DFT (r2SCAN) run on Ni3Pt2Co2 (I4/mmm) finished: density of electronic states g(E) within roughly 0.2 eV on either side of the Fermi level = 1.028 states/eV per atom, DOS spin polarization near EF = -65.16 %, maximum site-projected spin moment = 2.055 μB
r2SCAN+SOC run on Ti2MoAl (P4/mmm), (110) surface, 9.1 Å film finished: density of electronic states g(E) within roughly 0.2 eV on either side of the Fermi level = 0.994 states/eV per atom
HISS run on Rh2Mo (Pnma), (001) surface, 8.2 Å thin film finished: density of electronic states g(E) within roughly 0.2 eV on either side of the Fermi level = 0.463 states/eV per atom
DFT (LDA) run on Zr3Co2PdAl3 (P-62m), (10-10) surface, 18.0 Å film finished: density of electronic states g(E) within roughly 0.2 eV on either side of the Fermi level = 0.743 states/eV per atom
r2SCAN+SOC run on marcasite-type Bi2Pt, (110) surface, 8.6 Å thin film (remark: doubtful) finished: density of electronic states g(E) within roughly 0.2 eV on either side of the Fermi level = 0.462 states/eV per atom
DFT (r2SCAN) run on NbO-type WN, (110) surface, 3.9 Å thin film finished: density of electronic states g(E) within roughly 0.2 eV on either side of the Fermi level = 0.705 states/eV per atom
DFT-PBEsol run on IrCuS2 (P2/m) finished: density of electronic states g(E) within roughly 0.2 eV on either side of the Fermi level = 0.129 states/eV per atom
DFT-PBEsol run on Zr2Ru3PdSi3 (Amm2), (010) surface, 5.4 Å film finished: density of electronic states g(E) within roughly 0.2 eV on either side of the Fermi level = 0.792 states/eV per atom
DFT (r2SCAN) run on Mn4FePtNi4 (P4/m), (110) surface, 9.4 Å film finished: density of electronic states g(E) within roughly 0.2 eV on either side of the Fermi level = 0.387 states/eV per atom, DOS spin polarization near EF = -22.74 %, maximum site-projected spin moment = 4.216 μB
DFT-PBEsol run on SnAu8 (I4/mmm), (001) surface, 4.1 Å thin film finished: density of electronic states g(E) within roughly 0.2 eV on either side of the Fermi level = 0.355 states/eV per atom
DFT-PBEsol run on NbNi (P4/mmm), (110) surface, 9.6 Å film finished: density of electronic states g(E) within roughly 0.2 eV on either side of the Fermi level = 1.054 states/eV per atom
hybrid DFT (HSE06) run on RhMg2Ca8, film, in (001) orientation,, ~13 Å thick, indexed on the ordered crystal's axes, outermost Ca replaced by Sr finished: density of electronic states g(E) within roughly 0.2 eV on either side of the Fermi level = 0.749 states/eV per atom
DFT (r2SCAN) run on PdPtTe4, film, in (110) orientation,, ~12 Å thick, indexed on the ordered crystal's axes, outermost Te replaced by S finished: density of electronic states g(E) within roughly 0.2 eV on either side of the Fermi level = 0.430 states/eV per atom
AM05 run on Mg2ZnSi, (010) film, about 8 Å thick (on the ordered crystal's own axes), with Al for the outermost Mg finished: density of electronic states g(E) within roughly 0.2 eV on either side of the Fermi level = 0.390 states/eV per atom
hybrid DFT (HSE06) run on Au2PtMg3 (P4/mmm), (101) surface, 6.0 Å thin film finished: density of electronic states g(E) within roughly 0.2 eV on either side of the Fermi level = 0.356 states/eV per atom
DFT-PBEsol run on hcp Ca (P63/mmc), (0001) surface, 19.2 Å thin film finished: density of electronic states g(E) within roughly 0.2 eV on either side of the Fermi level = 1.380 states/eV per atom
DFT (r2SCAN) run on SrMgPdSi2 (I-4m2), (100) surface, 4.2 Å film (remark: doubtful) finished: density of electronic states g(E) within roughly 0.2 eV on either side of the Fermi level = 0.505 states/eV per atom
optB88-vdW run on ScRh3 (Pm-3m), (111) surface, 6.7 Å film finished: density of electronic states g(E) within roughly 0.2 eV on either side of the Fermi level = 1.239 states/eV per atom
optB88-vdW run on Hf4C2AsS (P-6m2) finished: density of electronic states g(E) within roughly 0.2 eV on either side of the Fermi level = 0.349 states/eV per atom
DFT (r2SCAN) run on Al2Ag5 (I4/mmm) finished: density of electronic states g(E) within roughly 0.2 eV on either side of the Fermi level = 0.246 states/eV per atom
DFT-PBEsol run on AlRuMo (I4mm), (110) surface, 4.2 Å thin film finished: density of electronic states g(E) within roughly 0.2 eV on either side of the Fermi level = 0.840 states/eV per atom
DFT-PBEsol run on Al5Rh2Hf (I4/mmm), (100) surface, 8.1 Å thin film finished: density of electronic states g(E) within roughly 0.2 eV on either side of the Fermi level = 0.578 states/eV per atom
HISS run on GaZn3La4 (R-3m), (11-20) surface, 5.2 Å thin film finished: density of electronic states g(E) within roughly 0.2 eV on either side of the Fermi level = 1.045 states/eV per atom
vdW-DF run on WPt5Cu4 (P4/mmm) finished: density of electronic states g(E) within roughly 0.2 eV on either side of the Fermi level = 0.692 states/eV per atom
HSEsol run on Rh7V3 (C2/m) finished: density of electronic states g(E) within roughly 0.2 eV on either side of the Fermi level = 0.521 states/eV per atom
DFT (r2SCAN) run on MgRuCoSi (F-43m), (110) surface, 12.3 Å film finished: density of electronic states g(E) within roughly 0.2 eV on either side of the Fermi level = 0.652 states/eV per atom
DFT (r2SCAN) run on AgFeSc2 (P4/mmm), (110) surface, 4.4 Å thin film (remark: doubtful) finished: density of electronic states g(E) within roughly 0.2 eV on either side of the Fermi level = 1.397 states/eV per atom
HISS run on Ag4Mg2Sr (I4/mmm), (100) surface, 14.3 Å thin film finished: density of electronic states g(E) within roughly 0.2 eV on either side of the Fermi level = 0.375 states/eV per atom
DFT-PBEsol run on ZrPt2Si2 (P4/nmm) finished: density of electronic states g(E) within roughly 0.2 eV on either side of the Fermi level = 0.436 states/eV per atom, modulus of rigidity (Hill average) = 67.79 GPa, Young's modulus (Voigt–Reuss–Hill average) = 182.4 GPa, C11 = 267.5 GPa, C12 = 152.4 GPa, C13 = 156.0 GPa
r2SCAN+SOC run on Ga3InCu (P21/m), (010) surface, 7.8 Å thin film finished: density of electronic states g(E) within roughly 0.2 eV on either side of the Fermi level = 0.359 states/eV per atom
DFT (r2SCAN) run on InLaMgSr (F-43m), (110) surface, 14.0 Å thin film finished: density of electronic states g(E) within roughly 0.2 eV on either side of the Fermi level = 0.604 states/eV per atom
MS-B86bl run on AlAuTi (P-6m2), (11-20) surface, 8.7 Å thin film finished: density of electronic states g(E) within roughly 0.2 eV on either side of the Fermi level = 1.092 states/eV per atom